According to HISS, a Si-centred dangling bond with O₂Si back-bonds near the interface of SiO<sub>2</sub> on Si(001), model #2 (0.9 Å into the amorphous SiO2 from interface 1, total charge 0, reaction: Si• + HCl → Si-Cl + H) (remark: one path at one site in one model; not checked against measurements) has an energy of the initial state relative to the neutral dangling bond alone and HCl in the gas of 0.01 eV, an energy of the final state relative to the neutral dangling bond alone and HCl in the gas of 0.18 eV and a reaction energy from separated reactants to separated products of 0.16 eV.